Computed values

We ran ωB97M-V//ωB97X-D3(BJ) on the gas-phase dissociation AlH2(NMe2)⁺ → AlH2 + NMe2⁺ (remark: not checked against measurements; a ground state's spin is unsure; the ion is taken intact, though it has a lower isomer) and found that its dissociation energy at 0 K is 4.83 eV.
We ran ωB97M-V//ωB97X-D3(BJ) on the gas-phase dissociation AlMe2(NH2)⁺ → AlMe(NH2)⁺ + CH3 (remark: not checked against measurements) and found that its dissociation energy at 0 K is 0.97 eV.
We ran ωB97M-V//ωB97X-D3(BJ) on the ScCl<sub>2</sub>⁻ + Br dissociation channel of isolated ScCl<sub>2</sub>Br⁻ (remark: not checked against measurements) and found that its dissociation energy at 0 K is 4.77 eV.
When the gas-phase dissociation SiMe2(OSiMe3)2⁺ → SiMe2(OSiMe3)⁺ + OSiMe3 (parent molecule: octamethyltrisiloxane) is calculated with ωB97M-V//ωB97X-D3(BJ) (remark: not checked against measurements), the dissociation energy at 0 K is 2.81 eV.
When the gas-phase dissociation FeCl(CO)⁻ → FeCl⁻ + CO is calculated with ωB97M-V//ωB97X-D3(BJ) (remark: not checked against measurements; spin-contaminated), the dissociation energy at 0 K is 1.21 eV.
When the reaction Rh(C<sub>2</sub>H<sub>4</sub>)<sub>2</sub>⁺(g) → Rh(C<sub>2</sub>H<sub>4</sub>)(g) + C<sub>2</sub>H<sub>4</sub>⁺(g) is calculated with ωB97M-V//ωB97X-D3(BJ) (remark: not checked against measurements; a ground state's spin is unsure), the dissociation energy at 0 K is 4.65 eV.
We ran ωB97M-V//ωB97X-D3(BJ) on the LaCl⁻ + O dissociation channel of isolated LaOCl⁻ (remark: not checked against measurements) and found that its dissociation energy at 0 K is 7.59 eV.
We ran ωB97M-V//ωB97X-D3(BJ) on the gas-phase dissociation CF3OCF=CF2⁻ → CF2CFO + CF3⁻ (parent molecule: perfluoro(methyl vinyl ether)) (remark: not checked against measurements) and found that its dissociation energy at 0 K is 0.88 eV.